compound & symmetry & case & functional & result & lab value \\
\hline
C$_{18}$H$_{12}$Cl$_4$ & P-1 & - & TM & electron band mass 0.60 m₀ & - \\
GeNi$_2$ & P4/nmm & biaxially strained by +1% in the (001) plane & r²SCAN & atomic volume 12 A^3/atom & - \\
IrSSb & P2$_1$/c & - & PBEsol & electron band mass 0.62 m₀ & - \\
Ti2O3 & Ia-3 & on the lattice of Mn2O3 & PBEsol & elastic stiffness constant C$_{44}$ 63.46 GPa; largest single-site spin moment (m$_{max}$) 0.768 Bohr magnetons; ν (Hill average) 0.372; longitudinal sound velocity v$_l$ (polycrystalline) 8.035 km s⁻¹; transverse wave speed c$_T$ in a polycrystalline solid 3.623 km s⁻¹; Debye temperature from elastic constants 559.1 K & unstrained Ti2O3 (corundum, R-3c): Debye temperature = 674 K (calorimetric); unstrained Ti2O3 (α-Al2O3 type, R-3c): Poisson's ratio = 0.302 (296 K, Hill average of single-crystal constants, ultrasonic pulse), longitudinal speed of sound = 8.535 km/s (296 K, Hill average of single-crystal constants, ultrasonic pulse), transverse speed of sound = 4.543 km/s (296 K, Hill average of single-crystal constants, ultrasonic pulse) \\